Computed values

regular Ge-Ge bond site in the near-interface region of Ge(001) with a nitrided GeO$_2$ dielectric, 1.1 Å into the Ge from interface 2, at a site bonded to 3 Ge + 1 N by HISS (remark: one site in one model; shallow levels aren't counted) -> stable charge across the gap of Ge 0.00 e